Computed values

* Ba$_{5}$Pt$_{5}$Zn$_{2}$ (C2/m): r²SCAN average volume of barium atoms by Bader partitioning 26.5 Å³, average volume of platinum atoms by Bader partitioning 32.7 Å³, average volume of zinc atoms by Bader partitioning 18.5 Å³
* FeO$_{12}$TiV$_{4}$ (C2): r2SCAN+U average volume of iron atoms by Bader partitioning 10.6 Å³, average volume of titanium atoms by Bader partitioning 6.8 Å³, average volume of vanadium atoms by Bader partitioning 7.7 Å³, average volume of oxygen atoms by Bader partitioning 15.9 Å³
* sulfuric anhydride (Ama2): r2SCAN+rVV10 average volume of sulfur atoms by Bader partitioning 4.2 Å³, average volume of oxygen atoms by Bader partitioning 15.4 Å³
* AgAu$_{2}$CuMg$_{2}$Zr$_{2}$ (P$\bar{4}$m2): r²SCAN average volume of magnesium atoms by Bader partitioning 5.8 Å³, average volume of zirconium atoms by Bader partitioning 14.8 Å³, average volume of copper atoms by Bader partitioning 20.6 Å³, average volume of silver atoms by Bader partitioning 23.7 Å³, average volume of gold atoms by Bader partitioning 29.7 Å³
* CuF$_{6}$Mg$_{2}$ (P4$_{2}$/mnm): r2SCAN+U average volume of copper atoms by Bader partitioning 8.8 Å³, average volume of magnesium atoms by Bader partitioning 4.5 Å³, average volume of fluorine atoms by Bader partitioning 13.5 Å³
* Ti2VAl (Cmcm): r²SCAN average volume of titanium atoms by Bader partitioning 13.1 Å³, average volume of vanadium atoms by Bader partitioning 17.0 Å³, average volume of aluminum atoms by Bader partitioning 21.0 Å³
* C$_{4}$Cl$_{4}$O$_{2}$S (C2/c): r2SCAN+rVV10 average volume of carbon atoms by Bader partitioning 9.1 Å³, average volume of oxygen atoms by Bader partitioning 18.6 Å³, average volume of sulfur atoms by Bader partitioning 6.7 Å³, average volume of chlorine atoms by Bader partitioning 30.2 Å³
* La$_{10}$Sb$_{3}$Te$_{3}$ (P$\bar{6}$2m): r2SCAN+rVV10 average volume of lanthanum atoms by Bader partitioning 28.3 Å³, average volume of antimony atoms by Bader partitioning 39.0 Å³, average volume of tellurium atoms by Bader partitioning 37.6 Å³
* SrPTe3 (P21/c): r2SCAN+rVV10 average volume of strontium atoms by Bader partitioning 20.9 Å³, average volume of phosphorus atoms by Bader partitioning 18.9 Å³, average volume of tellurium atoms by Bader partitioning 41.4 Å³
* AcPt$_{3}$Zn$_{2}$ (P6/mmm): r²SCAN average volume of actinium atoms by Bader partitioning 23.3 Å³, average volume of platinum atoms by Bader partitioning 21.3 Å³, average volume of zinc atoms by Bader partitioning 11.9 Å³
* GaYZn$_{3}$ (I4mm): r²SCAN average volume of yttrium atoms by Bader partitioning 16.6 Å³, average volume of zinc atoms by Bader partitioning 17.3 Å³, average volume of gallium atoms by Bader partitioning 20.3 Å³
* CoCuRbSe$_{3}$ (P2$_{1}$/m): r²SCAN average volume of rubidium atoms by Bader partitioning 27.8 Å³, average volume of copper atoms by Bader partitioning 12.8 Å³, average volume of cobalt atoms by Bader partitioning 10.5 Å³, average volume of selenium atoms by Bader partitioning 28.5 Å³